Computed values

r²SCAN predicts that PrZr2F11 (Ibam) has a Pr 5d orbital occupancy per atom of 0.9, a mean energy of the filled praseodymium 5d states measured from the valence band edge of -2.28 eV, a Zr 4d orbital occupancy per atom of 1.4, a mean energy of the filled zirconium 4d states measured from the valence band edge of -2.82 eV, a F 2p orbital occupancy per atom of 5.5 and a mean energy of the filled fluorine 2p states measured from the valence band edge of -1.49 eV.
r2SCAN+rVV10 gives C12H11Cl2HgNO3 (P-1) a C 2p orbital occupancy per atom of 2.7, a mean energy of the filled carbon 2p states measured from the valence band edge of -5.27 eV, an O 2p orbital occupancy per atom of 4.3, a mean energy of the filled oxygen 2p states measured from the valence band edge of -4.63 eV, a Cl 3p orbital occupancy per atom of 5.6 and a mean energy of the filled chlorine 3p states measured from the valence band edge of -1.99 eV.